amorphous HfO2 with a surface OH density of 6.7 nm⁻², surface Hf atom (bonded to 6 O, and to O of the adsorbate; 3.1 Å below the adsorbate-free surface's top heavy atom) beside reacted BuPO3H2 (split into C4H10O3P (on Hf) and H (on O)), adsorption density 0.42 nm⁻²
functional: HSE06 ΔSCF on r2SCAN+rVV10 geometries
remark: its lab check passed, but had no case like this; one small patch, and a learned potential made the glass; other products may be lower; less sure for a transition metal in a compound
Hf 4f7/2 binding energy shift relative to the substrate peak: 0.54 eV